First-principles data

[SOGGA11] Na2CaPbCl6 (space group R3), Se substitutional on Cl (site 2 of 2), 1-in-18 replacement (remark: doubtful: it includes the strain energy of another functional's geometry): substitution energy = 2.97 eV
[mBEEF] CdInSbSe (space group R3m), Zn substituting for Cd, 1 in 7 (remark: doubtful: it includes the strain energy of another functional's geometry): substitution energy = 0.24 eV
[rev-vdW-DF2] ZrPdSi (space group Pnma), In substitutional on Pd, 1-in-8 replacement (remark: doubtful: it includes the strain energy of another functional's geometry): substitution energy = 2.47 eV
[GGA-PBEsol] Ba3SeO6 (space group R-3), Cs substitutional on Ba (6-fold site), 1-in-9 replacement: substitution energy = 4.74 eV
[GGA-PBEsol] L10 MnPd, Bi substitutional on Mn, 1-in-16 replacement: substitution energy = 0.26 eV
[r²SCAN] HfTaS2Se2 (space group P3m1), P substitutional on S (next to 3 Hf), 1-in-8 replacement (remark: doubtful: it includes the strain energy of another functional's geometry): substitution energy = 2.34 eV
[SOGGA11] Pb3CdSn2Se6 (space group P1), Bi substitutional on Pb (site 1 of 3), 1-in-6 replacement (remark: doubtful: it includes the strain energy of another functional's geometry): substitution energy = 0.77 eV
[PET-OMat-S (machine-learned potential)] IrAl2O6 (space group P4_2/mnm), Hg substitutional on Al, 1-in-8 replacement: substitution energy = 8.90 eV
[HSE06+D3(BJ)] WSnS4 (space group P-3m1), Cl substituting for S (site 3 of 4), 1 in 24 (remark: doubtful: it includes the strain energy of another functional's geometry): substitution energy = 1.49 eV
[GGA-PBEsol] tetragonal zircon BiVO4 (space group I4_1/amd), Mg substitutional on Bi, 1-in-6 replacement: substitution energy = -0.37 eV
[HSE] Pd3Se8 (space group R-3), Fe substitutional on Pd, 1-in-9 replacement (remark: doubtful: it includes the strain energy of another functional's geometry): substitution energy = 0.39 eV
[MACE-MPA-0 (machine-learned potential)] Al2Ge2O7 (space group P2_1/m), Sb substitutional on Ge (site 1 of 2), 1-in-8 replacement: substitution energy = 1.80 eV
[r²SCAN] coesite (SiO2) (space group C2/c), Be substituting for Si (site 2 of 2), 1 in 8: substitution energy = 6.48 eV
[HSE] NiSi (space group Pmmn), Zn substitutional on Si, 1-in-16 replacement: substitution energy = 0.24 eV
[HSE] SbGaS2Te (space group Cc), I substitutional on Te, 1-in-6 replacement (remark: doubtful: it includes the strain energy of another functional's geometry): substitution energy = 0.10 eV
[r²SCAN] NaSe (space group P63/mmc), As substituting for Se, 1 in 16: substitution energy = 1.66 eV